DFT results

| compound | symmetry | case | method | result |
|---|---|---|---|---|
| YPt2B2C | #139 | +1% [001] uniaxial strain | DFT-PBEsol | density of states within about 0.2 eV of the Fermi level 0.365 states/eV per atom; energy relative to the unstrained cell 1.252 meV/atom; uniaxial stress, positive in tension 3.173 GPa |
| TiPt3Al5 | #44 | uniaxially strained by +3% along [100], zero transverse strain | LAK | density of states within about 0.2 eV of the Fermi level 0.533 states/eV per atom |
| In3Sb2As | I4/mmm | +1.6% uniaxial strain along [110] | SCAN | density of states within about 0.2 eV of the Fermi level 0.558 states/eV per atom |
| CuSbTe2 | Cmmm | - | DFT-PBEsol | density of states within about 0.2 eV of the Fermi level 0.486 states/eV per atom |
| CdMoN2 | #186 | -1.5% [0001] uniaxial strain | DFT (r2SCAN) | density of states within about 0.2 eV of the Fermi level 0.126 states/eV per atom; uniaxial stress, positive in tension -6.455 GPa |
| Cu6AlGe | #123 | - | DFT (r2SCAN) | density of states within about 0.2 eV of the Fermi level 0.282 states/eV per atom |
| ordered Ge0.5Sn0.25Si0.25P | #82 | - | DFT (r2SCAN) | density of states within about 0.2 eV of the Fermi level 0.338 states/eV per atom |
| Zr4CrN5 | #166 | - | BEEF-vdW | density of states within about 0.2 eV of the Fermi level 0.324 states/eV per atom; spin polarisation near the Fermi level -17.64 %; largest spin moment on one atom 2.194 μB |